Computed values

| Crystal | Symmetry | System | Functional | Remark | Result |
|---|---|---|---|---|---|
| L12 TaRh3 | Pm-3m | (111) surface, 6.7 Å film | HSE06 hybrid DFT | - | calculated band gap 0.00 eV |
| Na2MgSnSe4 | I-4, tetragonal | (100)-oriented surface, 17.2 Å thick | MS1 | doubtful: it includes the strain energy of another functional's geometry | surface formation energy 0.35 J/m² |
| InSiTe3 | P-31m, trigonal | 2D form, 1L nanosheet | PET-OMat-S+D3(BJ) (machine-learned potential) | - | energy of cleavage 0.32 J/m² |
| Au2HgSiSTe3 | Cm, monoclinic | - | PET-OMat-S (machine-learned potential) | - | mean atomic volume 29.6 Å3/atom |
| Al4PAs2Sb | I-4, tetragonal | - | PET-OMat-S (machine-learned potential) | - | c44 47.67 GPa; largest normal-mode wavenumber at the simulation cell's Brillouin-zone center 378.7 cm⁻¹; VRH Poisson's ratio 0.260; HV (empirical estimate) 5.582 GPa; speed of sound (longitudinal, polycrystalline) 5.704 km/s; transverse elastic wave velocity in the polycrystal 3.250 km/s |
| Sr2AuAl7 | P4mm | neutral Al vacancy (site 4 of 5), 40-atom cell, from the pure elements | PET-OMAD-S (machine-learned potential) | - | defect formation enthalpy ΔHf 1.50 eV |
| spinel GeCu2O4 | I41/amd | Ir substituting for Cu, 1 in 8 | HSE06 hybrid DFT | doubtful | calculated largest Eg near the Fermi energy 1.921 eV |
| Ta2RuNiSi2 | R3m, rhombohedral | (11-20)-oriented surface, 6.1 Å thick | HISS | doubtful: it includes the strain energy of another functional's geometry | surface formation energy 2.85 J/m² |
| Na5Li3 | Im-3m, cubic | - | DFT (PBEsol) | - | density 0.931 g cm⁻³; mean nearest-neighbor separation 3.401 Å; lattice parameter a 7.853 Å; average nearest-neighbor distance around Na (CN = 8) 3.401 Å; average nearest-neighbor distance around Li (CN = 8) 3.401 Å |
| Hf2CN | I41/amd, tetragonal | - | r2SCAN meta-GGA | - | formation enthalpy -1.60 eV/atom |
| Zr4Sb2AsP | P-3m1, trigonal | V_Sb⁰ defect, cell size N_atoms = 32 | r2SCAN meta-GGA | - | average displacement of first-nearest-neighbor atoms away from the defect site 0.047 Å; displacement d_max of the most displaced host atom 0.066 Å |
| Zr3IrNi2Zn3 | P-62m | (10-10) surface, 12.2 Å film | DFT-LDA | - | calculated band gap 0.00 eV |
| RuNi2Cu | P4/mmm, tetragonal | (110)-oriented surface, 5.4 Å thick | DFT-LDA | - | vacuum work function 4.91 eV |
| FeZnSn2O6 | R3, rhombohedral | Co_Fe defect, substitution level 1/4 | r2SCAN meta-GGA | - | average distance from the dopant site to its 6 nearest neighbors 2.151 Å |
| Y2ScAlO6 | R-3, rhombohedral | Pb_Sc defect, substitution level 1/4 | GW (G0W0 from HSE06) | doubtful | calculated largest Eg near the Fermi energy 2.095 eV |
| Pt9CuIn2 | P4/mmm, tetragonal | C_i⁰ defect, 24 atoms per supercell, pure elements as reference | r2SCAN meta-GGA | - | defect formation enthalpy ΔHf 1.43 eV |
| Ba8AgAs5 | I-4 | Ge substituting for As (site 1 of 2), 5% Ge | B1WC | doubtful | calculated largest Eg near the Fermi energy 0.883 eV |
| La2ScAg | P4mm, tetragonal | (110)-oriented surface, 20.1 Å thick | HSE06 hybrid DFT | - | calculated band gap 0.00 eV |
| BaO | - | (10-10)-cut slab, ~8 Å thick, outermost Ba replaced by Sr | SCAN+rVV10 | - | IP 3.38 eV |
| Zn3GaO4 | I-42m, tetragonal | Zn_Ga⁰ defect, cell size N_atoms = 32 | r2SCAN meta-GGA | - | D(E) averaged from about 0.4 eV below to about 0.4 eV above EF 0.085 states/eV per atom |
| Sr5SSe4 | I4/mmm, tetragonal | V_Se⁰ defect (site 1 of 2), cell size N_atoms = 30 | DFT (PBEsol) | doubtful | total spin moment ms of the cell 0.162 Bohr magnetons; maximum local spin moment 0.006 Bohr magnetons |
| Fe5Al2Si | Fmmm, orthorhombic | - | DFT (PBEsol) | doubtful | degree of spin polarisation around EF 20.55 % |
| Ge2Si | Cm, monoclinic | Ga_Si defect (site 2 of 4), x_Ga = 12.5% | r2SCAN meta-GGA | - | lattice parameter a 20.47 Å; unit-cell parameter b 3.924 Å; c 6.541 Å; average distance from the dopant site to its 4 nearest neighbors 2.413 Å; volume change per atom 0.501 % |
| Gd2ZrO5 | Cmcm, orthorhombic | - | r2SCAN+SOC | - | hole conductivity effective mass (directional harmonic mean) 1.624 m₀; maximum local spin moment 6.728 Bohr magnetons; largest single-atom μ_orb (magnitude) 0.005 Bohr magnetons |
| LaPdGaAl2 | Imm2, orthorhombic | (100)-oriented surface, 8.6 Å thick | r2SCAN meta-GGA | - | D(E) averaged from about 0.2 eV below to about 0.2 eV above EF 0.643 states/eV per atom |
| In3AlGa2P6 | Cm, monoclinic | - | DFT (PBEsol) | - | speed of sound (longitudinal, polycrystalline) 5.484 km/s; transverse elastic wave velocity in the polycrystal 3.050 km/s; Debye temperature from elastic constants 357.3 K |
| Zr2CuAs4 | P-4m2, tetragonal | - | r2SCAN+SOC | - | D(E) averaged from about 0.4 eV below to about 0.4 eV above EF 0.235 states/eV per atom |
| Ag3SbF12 | P-1, triclinic | F_i⁰ defect, cell size N_atoms = 32 | r2SCANh | - | total spin moment ms of the cell 1 Bohr magnetons; maximum local spin moment 0.769 Bohr magnetons |
| CaCoNiGe2 | I-4m2, tetragonal | (100)-oriented surface, 7.9 Å thick | r2SCAN meta-GGA | - | surface formation energy 1.44 J/m² |
| La2Sc2N2O3 | Cm, monoclinic | - | DFT (PBEsol) | - | electron effective mass 1.15 m₀ |
| Pt7Cu5 | P4mm | Ag substituting for Cu (site 3 of 5), 5% Ag | r2SCAN meta-GGA | - | lattice parameter a 2.754 Å; c 21.96 Å; average distance from the dopant site to its 12 nearest neighbors 2.736 Å; volume change per atom 0.973 % |
| D019 MoIr3 | - | Be_Ir defect, substitution level 1/18 | r2SCAN+SOC | doubtful: it includes the strain energy of another functional's geometry | substitutional energy 0.54 eV |